Simulation summary

DFT (PBEsol) predicts that TiSi$_{2}$C$_{3}$ (space group P3m1) has a volume of 11 Å3/atom.
r2SCAN meta-GGA gives fluorite-type CoSi$_{2}$ (under +6.75% shear between [110] and [001]) a wavenumber of the lowest-lying optical phonon at the Brillouin zone centre (negative if imaginary) of 320.1 1/cm.